{"compound": "SrCuH3", "space_group": "Cmc2_1, orthorhombic", "method": "DFT (r2SCAN)", "atomic volume [Å³ per atom]": 12.3}
{"compound": "Mg2Sc2Ag3", "space_group": "R-3m", "method": "DFT (PBEsol)", "atomic volume [Å³ per atom]": 20.1}
{"compound": "ordered SrTe0.25S0.75", "space_group": "Pm-3m, cubic", "method": "vdW-DF3-opt1", "formation energy from the elements [eV atom⁻¹]": -2.17}
{"compound": "LiZrIrGe", "space_group": "F-43m, cubic", "method": "hybrid DFT (HSE06)", "atomic volume [Å³ per atom]": 15.1}
{"compound": "Ti2S4Br3Cl", "space_group": "P1, triclinic", "method": "r2SCAN+D3(BJ)", "CBM effective mass [m_e]": 2.84}
{"compound": "Cs3RbTe2", "space_group": "P-4m2", "system": "at 0.5 GPa", "method": "DFT (r2SCAN)", "lowest optical phonon frequency at Γ (imaginary shown as negative) [cm-1]": 36.43, "direction-averaged optical dielectric constant": 3.323, "polarization-averaged long-wavelength refractive index": 1.823, "optical anisotropy Δn (ne − no)": 0.001}
{"compound": "NbPtGa", "space_group": "F-43m, cubic", "method": "PBEsol+DMFT", "largest long-lived d-shell local moment in the paramagnetic state [Bohr magnetons]": 0.000, "largest equal-time local magnetic moment of any d shell [Bohr magnetons]": 1.724}
{"compound": "Ba2Au3Ga", "space_group": "Pmm2, orthorhombic", "method": "DFT (r2SCAN)", "electronic density of states near the Fermi level (within about 0.2 eV) [states/eV per atom]": 0.534, "Voigt–Reuss–Hill shear modulus [GPa]": 17.36, "Young's modulus (Voigt–Reuss–Hill average) [GPa]": 46.53, "νH": 0.341, "longitudinal acoustic velocity (polycrystalline average) [km/s]": 2.797, "polycrystalline transverse sound velocity [km/s]": 1.375}
{"compound": "Ta2GaC", "space_group": "R3m, rhombohedral", "method": "DFT (r2SCAN)", "lowest optical phonon frequency at Γ (imaginary shown as negative) [cm-1]": 110.7}
{"compound": "Mg3CdZn4Se8", "space_group": "P3m1", "method": "PET-OMAD-S (machine-learned potential)", "remark": "without LO-TO splitting", "highest Γ-point phonon frequency [cm-1]": 323}
{"compound": "CdHgZn2Te4", "space_group": "Cm, monoclinic", "method": "hybrid DFT (HSE06)", "atomic volume [Å³ per atom]": 32.0}
{"compound": "ordered Si0.5Ge0.5", "space_group": "Cm, monoclinic", "system": "under an applied pressure of 3 GPa", "method": "DFT (r2SCAN)", "length of lattice vector a [angstrom]": 12.87, "b lattice parameter [angstrom]": 3.881, "c-axis length [angstrom]": 5.489, "D_calc [g/cm3]": 4.046, "mean NN distance [angstrom]": 2.355}